Simulation summary

When wurtzite BeO [P6$_3$mc] is calculated with r²SCAN, the hole effective mass (harmonic mean over directions) is 1.045 m₀. When KYTe2 [R-3m] is calculated with LDA, the hole effective mass (harmonic mean over directions) is 0.295 m₀. We ran PBEsol on c-BAs ((001) plane strained biaxially by +3%, remaining dimensions unchanged) and found that its hole effective mass (harmonic mean over directions) is 0.216 m₀, its elastic strain energy is 24.10 meV per atom and its mean in-plane stress σ$_∥$ (positive = tensile) is 9.257 GPa. When InAlP2 [P3m1] (-3% biaxial strain in the (0001) plane) is calculated with SCAN, the hole effective mass (harmonic mean over directions) is 0.331 m₀, the elastic strain energy is 23.70 meV per atom and the mean in-plane stress σ$_∥$ (positive = tensile) is -5.666 GPa.